DFT results

Within r²SCAN+rVV10, SrSb2O4 (C2/m, monoclinic) (for T = 600 K) is found to have a frequency at which the normalised accumulated lattice thermal conductivity reaches 50% of 49 cm-1 and a frequency at which the normalised accumulated lattice thermal conductivity reaches 90% of 403 cm-1. GdFeO3-type BiRhO3 was studied in r2SCAN meta-GGA, where its Fröhlich polaron constant α of conduction electrons equals 2.73, its Eb (electron polaron) equals 71 meV, its conduction-band polaron mass equals 3.7 mₑ, its Fröhlich polaron coupling constant for holes equals 2.39, its binding energy of the hole polaron equals 62 meV and its hole effective mass including the polaron correction equals 2.7 mₑ.